Calculated properties

Compound & Case & Theory & Largest C-Mn-C angle [degrees] \\
\hline
gaseous MnBr(CO)5 & name: bromopentacarbonylmanganese & ωB97X-D3(BJ) & 171 \\